Q: What does DFT (r2SCAN) give for a neutral N vacancy in Mn2W3N5 in P-6m2 (N-rich)?
A: The ΔEf is 0.92 eV.

Task: estimate the DFT (r2SCAN) result for MgZnAlO2(BO3) in P2/m.
Answer: net magnetic moment μ 0.00 μB per atom

Task: estimate the DFT (PBEsol) result for CuLaSb2 in P4/nmm.
Answer: density ρ 7.72 g/cm³, decomposition energy ΔEd (compound minus competing phases) -20 meV atom⁻¹ and density of states at the Fermi energy 0.34 per eV per atom

Task: estimate the hybrid DFT (HSE06) result for Ge2HfO6 in P42/mnm.
Answer: calculated VBM–CBM gap 4.37 eV